DFT results

The reaction AsH3(g) → AsH2* + H* (dissociative adsorption) at the two atoms of one dimer (bare Si and bare Si) on clean Si(001)-(2×1) under +3.0% biaxial strain (lateral cell area of 2.51 nm²) was studied in transition-state theory on RPBE//r²SCAN+rVV10 (remark: r2SCAN+rVV10 missed its lab check on barriers), where its lg(r/s⁻¹) per free surface site, gas → TS, 1 Torr, 400 °C equals 1.8, its lg(r/s⁻¹) per free surface site, gas → TS, 1 Torr, 600 °C equals 2.0, its lg(r/s⁻¹) per free surface site, gas → TS, 1 Torr, 800 °C equals 2.1, its lg(r/s⁻¹) per free surface site, gas → TS, 1 Torr, 1000 °C equals 2.3, its log10 k_ads→TS (k in s⁻¹) at 400 °C equals 9.5 and its log10 k_ads→TS (k in s⁻¹) at 600 °C equals 10.2.
Within rev-vdW-DF2//r²SCAN+rVV10, the reaction Zn* + Al(CH3)3(g) → [1 Al in Zn's place, with 1 CH3 adsorbed]* + Zn(CH3)2(g) at a top Zn atom (originally bonded to 3 O) on clean w-ZnO(10-10) (A = 1.34 nm² per surface cell) (remark: not checked against measurements) is found to have an energy of reaction for the conversion of -2.75 eV.
Within PBE0-D4//rev-vdW-DF2, solid C5H10Si (SMILES C#C[Si](C)(C)C) (crystalline molecular solid of P21 symmetry, 6 formula units per primitive unit cell) (remark: the same calculation in rev-vdW-DF2 missed its lab check on differences between like compounds) is found to have an electronic sublimation energy (no vibrational corrections) of 50.9 kJ mol⁻¹, an enthalpy change on sublimation at 298 K of 46.7 kJ mol⁻¹ and a DFT-D4 dispersion term in the electronic sublimation energy of 50.7 kJ mol⁻¹.
Within r²SCAN+rVV10, (tert-butylimido)tris(dimethylamido)tantalum adsorbed on pristine Ru(0001) (slab cell with a surface area of 1.01 nm²) (remark: crowded by its periodic images) is found to have a shortest distance from the molecule's Ta to the surface's Ru of 2.51 Å, a shortest distance from the molecule's N to the surface's Ru of 2.11 Å, an adsorption-induced elongation of the molecule's longest-stretched Ta-N bond of 14 % and a sum of the Bader net atomic charges over the adsorbed molecule of -0.28 e.
The reaction PhSH → SPh* + H* (by S-H scission, opening one of the surface's Si-O bonds; PhSH = benzenethiol) on methylated amorphous SiO2 with 2.8 × 10¹⁴ Si-CH3/cm² and 1.4 × 10¹⁴ OH/cm² (SiOCH model) (slab cell with a surface area of 1.45 nm²) was studied in HSE06-D3(BJ)//r²SCAN+rVV10 (remark: r2SCAN+rVV10 missed its lab check on barriers; one patch of a glass that a learned potential made; the saddle may be that of another motion; the slab may have a lower form), where its activation energy from the adsorbed state equals 2.25 eV and its apparent activation energy relative to the separated reactants equals 1.28 eV.
the gas-phase dissociative ionization e⁻ + SiH2(OH)2 → SiH2(OH) + OH⁺ + 2 e⁻ was studied in B2GP-PLYP-D3(BJ)//ωB97X-D3(BJ) (remark: not checked against measurements), where its E_th (thermochemical, 0 K) equals 18.49 eV.
Within scalar-relativistic r²SCAN, the Rh + Sb system (two neutral atoms in free space) (energetically lowest electronic state obtained) is found to have an energy of the HOMO with the atoms 0.35 Å apart of -3.63 eV, an energy of the HOMO with the atoms 0.4 Å apart of -4.83 eV, an energy of the HOMO with the atoms 0.45 Å apart of -4.15 eV, an energy of the HOMO with the atoms 0.5 Å apart of -4.52 eV, an energy of the HOMO with the atoms 0.6 Å apart of -4.94 eV and an energy of the HOMO with the atoms 0.7 Å apart of -3.10 eV.
the reaction Rh(C2H5)Cl2* → Rh(C2H4)Cl2* + H* on Al/Rh-terminated RhAl(110) was studied in RPBE//rev-vdW-DF2, where its intrinsic activation energy of the surface step, from the adsorbed reactant equals 1.16 eV.
Within vdW-DF2, HNEtMe adsorbed on bare Co(0001) (coverage 1.19 per nm², intact) (remark: the same calculation in r2SCAN+rVV10 missed its lab check) is found to have an E_ads (negative for stable adsorption) of -0.76 eV.
the CH2CH2CH2CH2CH2CH2 ring adsorbed on Mo(111) was studied in rev-vdW-DF2 (remark: this method missed its lab check on binding energies), where its adsorption Gibbs free energy ΔG_ads(T, p) at T = 200 °C and p = 10 Pa, harmonic approximation equals 0.48 eV, its adsorption Gibbs free energy ΔG_ads(T, p) at T = 300 °C and p = 10 Pa, harmonic approximation equals 0.71 eV and its adsorption Gibbs free energy ΔG_ads(T, p) at T = 400 °C and p = 10 Pa, harmonic approximation equals 0.93 eV.
An O atom (bonded to 1 Ga and 2 Zn; 3.55 Å from the defect) at an O vacancy (charge 0; the missing O was bonded to 1 In and 2 Ga; nearest metals Ga at 1.2 Å, In at 1.9 Å, Ga at 2.1 Å, Ga at 3.3 Å and Zn at 3.4 Å) in amorphous In-Ga-Zn-O (In:Ga:Zn = 2:1:2) was studied in LAK on r²SCAN geometries (remark: such values missed their lab check; a learned potential made the glass; it may ionize in a larger cell), where its nuclear quadrupole coupling constant C_Q of ¹⁷O equals 4.92 MHz.
Within HSE06 hybrid DFT, substitutional N at the Se site in a freestanding 2H-WSe2 monolayer under a tensile biaxial strain of 4% (remark: such sites, shapes and spins missed their lab check) is found to have a total spin moment, charge state +1 of 0.0 Bohr magnetons, a d_min(N–W) in charge state +1 of 2.00 Å, a net Bader charge of N in the +1 charge state of -1.31 e, a total spin moment, charge state 0 of 1 Bohr magnetons, a d_min(N–W) in charge state 0 of 2.01 Å and a net Bader charge of N in the 0 charge state of -1.31 e.